DFT results

Compound & Symmetry & Method & Remark & Result \\
\hline
V$_9$Ti$_2$Re & Cmmm & r²SCAN & without LO-TO splitting & ω$_{max}$(Γ) 278 cm-1 \\
Cs$_2$BeO$_2$ & I4/mmm & G0W0+BSE & - & lowest direct exciton binding energy 0.792 eV; refractive index at 589 nm including excitonic effects 1.730 \\